GdCuO$_2$ (space group #194) / rigid-ion Morse (force field) (remark: doubtful: it relaxed to a cell whose proportions differ from the given one's by over 8%) / elastic constant C$_{11}$ 123.8 GPa / elastic constant C$_{12}$ 43.68 GPa / elastic constant C$_{13}$ 53.91 GPa / elastic constant C$_{33}$ 331.1 GPa / elastic constant C$_{44}$ -2.00 GPa
NiSn$_2$ (space group #225) / optPBE-vdW (remark: doubtful) / density of states within about 0.4 eV of the Fermi energy 0.446 states/eV per atom
Cl2FPbTl (space group P21/m) / rVV10 / softest optical mode frequency at q = 0 (negative if unstable) 22.92 cm-1
Be$_3$Cu$_5$S$_6$Se$_2$ (space group #156) / HSE06 hybrid DFT / ΔH$_f$ -0.45 eV/atom